compound	system	method	remark	result
free pair of neutral chromium and arsenic atoms	lowest electronic state found, head-on collision, by centre-of-mass energy	scalar-relativistic LDA	not checked against measurements	r$_{min}$ at 1 eV 1.670 Å; r$_{min}$ at 3 eV 1.602 Å; r$_{min}$ at 10 eV 1.455 Å; r$_{min}$ at 30 eV 1.256 Å; r$_{min}$ at 100 eV 1.003 Å; r$_{min}$ at 300 eV 0.772 Å
free pair of neutral calcium and xenon atoms	lowest electronic state found, head-on collision, by centre-of-mass energy	scalar-relativistic r²SCAN	not checked against measurements	r$_{min}$ at 1000 eV 0.610 Å; r$_{min}$ at 3000 eV 0.4189 Å
free pair of neutral rubidium and bismuth atoms	lowest electronic state found, head-on collision, by centre-of-mass energy	scalar-relativistic MP2	not checked against measurements; lacks spin-orbit coupling, which matters here	r$_{min}$ at 1 eV 2.565 Å; r$_{min}$ at 3 eV 2.290 Å; r$_{min}$ at 10 eV 1.925 Å; r$_{min}$ at 30 eV 1.609 Å; r$_{min}$ at 100 eV 1.272 Å
an isolated pair of neutral B and Co atoms	lowest electronic state found, head-on collision, by centre-of-mass energy	scalar-relativistic r²SCAN	not checked against measurements; r2SCAN's free Co atom has a configuration that isn't the lowest in CCSD(T)	r$_{min}$ at 1 eV 1.234 Å; r$_{min}$ at 3 eV 1.170 Å; r$_{min}$ at 10 eV 1.035 Å; r$_{min}$ at 30 eV 0.868 Å; r$_{min}$ at 100 eV 0.674 Å
free pair of neutral neon and tellurium atoms	lowest electronic state found, head-on collision, by centre-of-mass energy	scalar-relativistic r²SCAN	not checked against measurements	r$_{min}$ at 1 eV 2.257 Å; r$_{min}$ at 3 eV 1.877 Å; r$_{min}$ at 10 eV 1.497 Å; r$_{min}$ at 30 eV 1.235 Å; r$_{min}$ at 100 eV 0.976 Å; r$_{min}$ at 300 eV 0.739 Å
free pair of neutral strontium and niobium atoms	lowest electronic state found, head-on collision, by centre-of-mass energy	scalar-relativistic LDA	not checked against measurements	r$_{min}$ at 1000 eV 0.646 Å; r$_{min}$ at 3000 eV 0.4632 Å
pair of neutral O atoms in vacuum	lowest electronic state found, head-on collision, by centre-of-mass energy	scalar-relativistic LDA	not checked against measurements; the basis may hold a barely bound electron too tightly	r$_{min}$ at 30 eV 0.714 Å
an isolated pair of neutral Ti and Bi atoms	lowest electronic state found, head-on collision, by centre-of-mass energy	scalar-relativistic MP2	not checked against measurements	r$_{min}$ at 300 eV 0.902 Å; r$_{min}$ at 1000 eV 0.655 Å; r$_{min}$ at 3000 eV 0.4662 Å
free pair of neutral nitrogen and tantalum atoms	lowest electronic state found, head-on collision, by centre-of-mass energy	scalar-relativistic CCSD(T)	not checked against measurements	r$_{min}$ at 1000 eV 0.4571 Å; r$_{min}$ at 3000 eV 0.308 Å
an isolated pair of neutral Ni and Au atoms	lowest electronic state found, head-on collision, by centre-of-mass energy	scalar-relativistic ωB97M-V	not checked against measurements	r$_{min}$ at 1 eV 1.859 Å; r$_{min}$ at 3 eV 1.766 Å; r$_{min}$ at 10 eV 1.590 Å; r$_{min}$ at 30 eV 1.373 Å; r$_{min}$ at 100 eV 1.110 Å; r$_{min}$ at 300 eV 0.878 Å
an isolated pair of neutral Se and Cd atoms	lowest electronic state found, head-on collision, by centre-of-mass energy	scalar-relativistic Hartree-Fock	not checked against measurements	r$_{min}$ at 1000 eV 0.654 Å; r$_{min}$ at 3000 eV 0.466 Å
free pair of neutral phosphorus and antimony atoms	lowest electronic state found, head-on collision, by centre-of-mass energy	scalar-relativistic r²SCAN	not checked against measurements	r$_{min}$ at 1000 eV 0.565 Å
free pair of neutral helium and strontium atoms	lowest electronic state found, head-on collision, by centre-of-mass energy	scalar-relativistic LDA	not checked against measurements	r$_{min}$ at 1000 eV 0.2489 Å; r$_{min}$ at 3000 eV 0.1413 Å
free pair of neutral neon and sodium atoms	lowest electronic state found, head-on collision, by centre-of-mass energy	scalar-relativistic MP2	not checked against measurements	r$_{min}$ at 1000 eV 0.3181 Å; r$_{min}$ at 3000 eV 0.1859 Å
free pair of neutral ruthenium and lead atoms	lowest electronic state found, head-on collision, by centre-of-mass energy	scalar-relativistic MP2	not checked against measurements; lacks spin-orbit coupling, which matters here; far from CCSD(T), as second order isn't enough	r$_{min}$ at 1 eV 1.930 Å; r$_{min}$ at 3 eV 1.866 Å; r$_{min}$ at 10 eV 1.724 Å
free pair of neutral germanium and hafnium atoms	lowest electronic state found, head-on collision, by centre-of-mass energy	scalar-relativistic MP2	not checked against measurements; lacks spin-orbit coupling, which matters here; less sure, as one determinant describes the pair poorly	r$_{min}$ at 1 eV 1.867 Å; r$_{min}$ at 3 eV 1.772 Å; r$_{min}$ at 10 eV 1.605 Å
an isolated pair of neutral C and Te atoms	lowest electronic state found, head-on collision, by centre-of-mass energy	scalar-relativistic Hartree-Fock	not checked against measurements	r$_{min}$ at 1 eV 1.579 Å; r$_{min}$ at 3 eV 1.504 Å; r$_{min}$ at 10 eV 1.357 Å; r$_{min}$ at 30 eV 1.165 Å; r$_{min}$ at 100 eV 0.893 Å; r$_{min}$ at 300 eV 0.652 Å
free pair of neutral beryllium and aluminum atoms	lowest electronic state found, head-on collision, by centre-of-mass energy	scalar-relativistic MP2	not checked against measurements	r$_{min}$ at 1000 eV 0.2298 Å; r$_{min}$ at 3000 eV 0.1223 Å
an isolated pair of neutral Si and Ge atoms	lowest electronic state found, head-on collision, by centre-of-mass energy	scalar-relativistic r²SCAN	not checked against measurements	r$_{min}$ at 1 eV 1.672 Å; r$_{min}$ at 3 eV 1.587 Å; r$_{min}$ at 10 eV 1.415 Å; r$_{min}$ at 30 eV 1.187 Å; r$_{min}$ at 100 eV 0.909 Å; r$_{min}$ at 300 eV 0.693 Å
free pair of neutral potassium and gold atoms	lowest electronic state found, head-on collision, by centre-of-mass energy	scalar-relativistic LDA	not checked against measurements	r$_{min}$ at 1000 eV 0.625 Å; r$_{min}$ at 3000 eV 0.441 Å
free pair of neutral lithium and silicon atoms	lowest electronic state found, head-on collision, by centre-of-mass energy	scalar-relativistic r²SCAN	not checked against measurements	r$_{min}$ at 1000 eV 0.205 Å; r$_{min}$ at 3000 eV 0.1073 Å
free pair of neutral strontium and antimony atoms	lowest electronic state found, head-on collision, by centre-of-mass energy	scalar-relativistic MP2	not checked against measurements	r$_{min}$ at 1000 eV 0.697 Å; r$_{min}$ at 3000 eV 0.4893 Å
pair of neutral La atoms in vacuum	lowest electronic state found, head-on collision, by centre-of-mass energy	scalar-relativistic r²SCAN	not checked against measurements; r2SCAN's free La atom has a configuration that isn't the lowest in CCSD(T)	r$_{min}$ at 1 eV 2.140 Å; r$_{min}$ at 3 eV 2.050 Å; r$_{min}$ at 10 eV 1.866 Å; r$_{min}$ at 30 eV 1.631 Å; r$_{min}$ at 100 eV 1.326 Å
free pair of neutral antimony and lead atoms	lowest electronic state found, head-on collision, by centre-of-mass energy	scalar-relativistic r²SCAN	not checked against measurements	r$_{min}$ at 300 eV 1.044 Å; r$_{min}$ at 1000 eV 0.782 Å; r$_{min}$ at 3000 eV 0.574 Å
pair of neutral Hg atoms in vacuum	lowest electronic state found, head-on collision, by centre-of-mass energy	scalar-relativistic MP2	not checked against measurements	r$_{min}$ at 1 eV 2.388 Å; r$_{min}$ at 3 eV 2.155 Å; r$_{min}$ at 10 eV 1.882 Å; r$_{min}$ at 30 eV 1.624 Å; r$_{min}$ at 100 eV 1.329 Å; r$_{min}$ at 300 eV 1.066 Å
free pair of neutral phosphorus and chromium atoms	lowest electronic state found, head-on collision, by centre-of-mass energy	scalar-relativistic LDA	not checked against measurements	r$_{min}$ at 1 eV 1.557 Å; r$_{min}$ at 3 eV 1.493 Å; r$_{min}$ at 10 eV 1.349 Å; r$_{min}$ at 30 eV 1.142 Å; r$_{min}$ at 100 eV 0.901 Å; r$_{min}$ at 300 eV 0.683 Å
free pair of neutral oxygen and silicon atoms	lowest electronic state found, head-on collision, by centre-of-mass energy	scalar-relativistic CCSD(T)	not checked against measurements	r$_{min}$ at 1000 eV 0.318 Å; r$_{min}$ at 3000 eV 0.1875 Å
an isolated pair of neutral Fe and Zr atoms	lowest electronic state found, head-on collision, by centre-of-mass energy	scalar-relativistic LDA	not checked against measurements	r$_{min}$ at 1000 eV 0.589 Å; r$_{min}$ at 3000 eV 0.4094 Å
an isolated pair of neutral As and W atoms	lowest electronic state found, head-on collision, by centre-of-mass energy	scalar-relativistic MP2	not checked against measurements; lacks spin-orbit coupling, which matters here; less sure, as one determinant describes the pair poorly	r$_{min}$ at 100 eV 1.135 Å
free pair of neutral neon and calcium atoms	lowest electronic state found, head-on collision, by centre-of-mass energy	scalar-relativistic Hartree-Fock	not checked against measurements	r$_{min}$ at 1 eV 2.079 Å; r$_{min}$ at 3 eV 1.737 Å; r$_{min}$ at 10 eV 1.434 Å; r$_{min}$ at 30 eV 1.151 Å; r$_{min}$ at 100 eV 0.820 Å; r$_{min}$ at 300 eV 0.595 Å
free pair of neutral sodium and chromium atoms	lowest electronic state found, head-on collision, by centre-of-mass energy	scalar-relativistic ωB97M-V	not checked against measurements	r$_{min}$ at 1000 eV 0.4123 Å; r$_{min}$ at 3000 eV 0.2616 Å
free pair of neutral nitrogen and scandium atoms	lowest electronic state found, head-on collision, by centre-of-mass energy	scalar-relativistic PBE0	not checked against measurements; the basis may hold a barely bound electron too tightly	r$_{min}$ at 300 eV 0.543 Å